Simulation summary

Task: estimate the HSE06 result for Cu on In's site in bixbyite In2O3 (Ia-3) (charge 0, spin 1, on the In site with 6 O at a mean 2.18 Å, about S6 symmetry, nucleus: In with 6 O at 2.18 to 2.19 Å, 5.07 Å from the atom with the most spin, mean of 6 alike) (remark: the isotropic part lacks core polarization).
Answer: ¹¹⁵In HFC tensor principal value closest to zero -2.88 MHz, A(¹¹⁵In) principal value (second largest in magnitude) -3.11 MHz and largest-magnitude principal value of the ¹¹⁵In hyperfine tensor -3.24 MHz

Task: estimate the HSE06 result for Ir$_{Ga}$ in monoclinic InGaZnO$_{4}$ (IGZO) (#10) (Ga and Zn ordered in rows, charge +3, spin 1/2, about Cs symmetry, nucleus: In with 6 O at 2.12 to 2.31 Å, 3.71 Å from the atom with the most spin, mean of 2 alike) (remark: the isotropic part lacks core polarization).
Answer: ¹¹⁵In HFC tensor principal value closest to zero -37.2 MHz, A(¹¹⁵In) principal value (second largest in magnitude) -44.1 MHz and largest-magnitude principal value of the ¹¹⁵In hyperfine tensor -44.5 MHz